{"formula": "Ag₈Zn₁₅Ga₈SnS₃₂", "sg": "I4̄, tetragonal", "xc": "r2SCANh", "enthalpy of formation [eV per atom]": -0.8}
{"formula": "Hg2CdTe2S", "sg": "Cmc21", "xc": "r2SCAN+rVV10", "enthalpy of formation [eV per atom]": -0.3}
{"formula": "Sc2CoZn", "sg": "P4/mmm", "xc": "r²SCAN", "enthalpy of formation [eV per atom]": -0.4}
{"formula": "Hg4Te3S", "sg": "P-43m", "xc": "r2SCAN+rVV10", "enthalpy of formation [eV per atom]": -0.1}